DFT results

r2SCAN predicts that the (110) surface of BaLa2In2O7 [P42/mnm] has a surface energy σ of 1.1 J m-2.

HSE06 with spin-orbit coupling where it matters, averaged at 300 K, over all directions gives YAgTe2 [P-421m] a direction-averaged hole mass from HSE06 of 0.37 mₑ.

r2SCAN predicts that UReB3 [P63/mmc] (remark: the magnetic order is undecided) has a largest site-resolved magnetic moment of 0.53 μ_B, a μ_0M_s of 0.00 T, a magnitude of the spin polarization at the Fermi level of 0.00 % and a magnetic energy difference ΔE = E_other − EFM (lowest-energy other order) of -1 meV per magnetic atom.

r2SCAN predicts that gersdorffite-P213 (NiAsS) has an E_f of -0.4 eV per atom.

r2SCAN+rVV10 gives Bi2SrSe4 [R-3m] an elongation ratio of the Wulff shape of 1, a flatness of the minimum-surface-energy crystal shape of 3.312, a largest {hkl} Wulff area fraction of 61 %, a weighted surface energy of the Wulff shape of 0.29 J m-2, an energy of formation of a 5 nm nanocrystal of -0.875 eV per atom and a Wadell sphericity of the Wulff polyhedron of 0.72.

r2SCAN+rVV10 predicts that δ-AuSn [P63/mmc] has a G of 25 GPa and a modulus of elasticity in tension of 68 GPa. As measured, it has a Young's modulus of 71 GPa (δ, bulk specimen, resonance).

the study of doping limits (r2SCAN, against HSE06's band edges) predicts that Cd2Si2AsP3 [C2] has an E_CBM − E_pin for n-type doping of 0.01 eV and a p-type Fermi level limit above Ev of -0.04 eV.

r2SCAN+rVV10 gives Ga2Sr3O6 [I4/mmm] an E_f of -2.7 eV per atom.

r2SCAN+U gives LiMn3O13P3 [P21/m] an OH adsorption free energy of 1.36 eV.

r2SCAN gives the AlCu2Ba2 (0001) surface [R-3m] a r2SCAN energy change on adsorption of H2 without dissociation of -0.07 eV.

HSE06 with spin-orbit coupling where it matters, averaged at 300 K, over all directions predicts that SnZnAg2TeSe3 [Cm] has a direction-averaged hole mass from HSE06 of 0.39 mₑ.

r2SCAN+rVV10, against HSE06's band edges gives P on I's site in AcH2I [P-3m1] a donor transition level below the conduction band minimum of 2.08 eV and a deepest defect transition level, from the nearer of the VBM and CBM of 1.43 eV.